We ran GGA-PBEsol on SrTiZn4Sb4 (P2/m) and found that its average of the 12 shortest interatomic distances from the Ti site is 3.323 Å.